Calculated properties

Q: What does r²SCAN give for Mn₂CuAs₂O₈ (space group P-1)?
A: The lattice constant a is 5.093 Å, the lattice constant b is 5.446 Å, the lattice constant c is 6.803 Å, the density is 4.559 g/cm³, the mean distance to the nearest neighbour is 1.763 Å and the shortest distance between two atoms is 1.667 Å.

Q: What does r²SCAN+D3(BJ) give for Ta₂Pt₃S₂Se₈ (space group C2/m)?
A: The lattice constant a is 22.23 Å, the lattice constant b is 3.586 Å, the lattice constant c is 8.368 Å, the density is 8.505 g/cm³, the mean distance to the nearest neighbour is 2.484 Å and the β of the conventional cell is 105.9 °.

Q: What does r²SCAN give for NiTi (space group I4/mmm)?
A: The lattice constant a is 6.100 Å, the lattice constant c is 11.53 Å, the density is 6.598 g/cm³, the mean distance to the nearest neighbour is 2.507 Å and the mean distance from Ti to its 8 nearest neighbours is 2.600 Å.
Experimentally, NiTi (high-temperature phase, Pm-3m) has a density of 6.45 g/cm³ (Nitinol, near-equiatomic).

Q: What does r²SCAN give for Bi substituting for Mg in Mg2InSbN4 (space group Pmn21) (1 in 8)?
A: The lattice constant a is 6.921 Å, the lattice constant b is 6.039 Å, the lattice constant c is 5.561 Å, the mean distance from the doped site to its 4 nearest neighbours is 2.354 Å and the change in volume per atom is 4.337 %.

Q: What does r²SCAN give for Se incorporated on the P sublattice in gallium monophosphide (GaP) (space group P4₂/mnm) (1 in every 16 substituted)?
A: The lattice constant a is 6.690 Å, the lattice constant c is 3.865 Å, the mean distance from the doped site to its 4 nearest neighbours is 2.540 Å and the change in volume per atom is 1.352 %.

Task: estimate the r²SCAN+rVV10 result for Ta₃MnSe₈ (space group Imm2) (remark: not the ground state).
Answer: lattice constant a 3.464 Å, lattice constant b 25.38 Å and lattice constant c 5.949 Å

Task: estimate the r²SCAN result for CuB₂SnO₆ (space group P-1).
Answer: lattice constant a 4.659 Å, lattice constant b 4.694 Å and lattice constant c 5.507 Å

Task: estimate the r²SCAN result for Ca2Pd3Bi (space group R-3m).
Answer: lattice constant a 5.686 Å and lattice constant c 13.57 Å

Q: What does r²SCAN give for Co incorporated on the Ni sublattice in Ru₃NiAl₄ (space group Pmmm) (1 in every 4 substituted)?
A: The lattice constant a is 2.999 Å, the lattice constant b is 4.144 Å, the lattice constant c is 8.303 Å, the mean distance from the doped site to its 14 nearest neighbours is 2.702 Å and the change in volume per atom is -0.147 %.

Q: What does HSE give for Ag₂HgO₄ (space group I4₁/a)?
A: The lattice constant a is 5.971 Å and the lattice constant c is 10.05 Å.

Q: What does r²SCAN give for As incorporated on the Bi sublattice in BiNiF₆ (space group R-3) (1 in every 4 substituted)?
A: The lattice constant a is 5.236 Å, the lattice constant c is 14.35 Å, the mean distance from the doped site to its 6 nearest neighbours is 1.749 Å and the change in volume per atom is -1.985 %.

Task: estimate the r²SCAN result for Li incorporated on the Cd sublattice (site 1 of 3) in ordered Cd₀.₃₇₅Zn₀.₆₂₅Se₀.₅Te₀.₅ (space group Cm) (1 in every 9 substituted).
Answer: lattice constant a 7.343 Å, lattice constant b 4.242 Å, lattice constant c 28.43 Å, mean distance from the doped site to its 4 nearest neighbours 2.605 Å and change in volume per atom -1.228 %